First-principles data

At the HSE06+D3(BJ) level, Cu2SeSO8 (Amm2, No. 38) shows a net magnetization of 0.2 μB per atom.
At the DFT-r2SCAN level, the (11-20) surface of NbAlN2 (P-3m1) (7.2 Å film) shows an electron work function of 3.5 eV.